Calculated properties

| compound | space group | case | method | remark | result | measured |
|---|---|---|---|---|---|---|
| ordered InSe$_{0.5}$S$_{0.5}$ | - | nanosheet | HSE06@PBE | - | computed E$_g$^dir 2.699 eV | - |
| CaAgScN2 | R3m | - | PET-MAD-S 1.6 (machine-learned potential) | - | formation energy -0.7 eV per atom | - |
| GeSi$_5$C$_5$Sn | P3m1, #156 | - | MACE-MPA-0 (machine-learned potential) | without LO-TO splitting | highest optical phonon frequency at Γ 791 cm^-1 | - |
| zinc-blende gallium nitride | - | +1.5% uniaxial strain along [001] | PBE | - | crystallographic density D$_x$ 5.878 g/cm^3; average nearest-neighbor distance ⟨d$_{NN}$⟩ 1.973 Å; shortest Ga–neighbor distance in the first coordination shell 1.973 Å; maximum first-shell bond length around gallium 1.973 Å; mean strain normal to the load axis -0.499 % | unstrained GaN (zincblende, F-43m): density = 6.095 g/cm³ |